DFT results

Q: What does r²SCAN+rVV10 give for Bi₂Te in P3̄m1, trigonal?
A: The magnetic moment is 0.00 μ_B/atom.

Task: estimate the r2SCAN result for Al₃Re₂Hf₉ in P6₃/mmc, hexagonal.
Answer: magnetic moment 0.00 μ_B/atom

Q: What does r2SCAN give for MnAs₃ in Im3̄, cubic?
A: The magnetic moment is 0.00 μ_B/atom.

Task: estimate the r2SCAN result for PdNiScSi₃ in I4/mmm, tetragonal.
Answer: magnetic moment 0.00 μ_B/atom

Q: What does r2SCAN give for cubic perovskite TaRbO₃?
A: The magnetic moment is 0.00 μ_B/atom.

Q: What does r²SCAN+U give for CrGaCdF₅ in Pmmm, orthorhombic?
A: The magnetic moment is 0.00 μ_B/atom.

Q: What does r²SCAN+U give for Fe₂Zn₂O₅ in P6₃/mmc, hexagonal?
A: The magnetic moment is 0.00 μ_B/atom.

Task: estimate the PBE+D3 result for RhO(OH) in Pmn21.
Answer: magnetic moment 0.00 μ_B/atom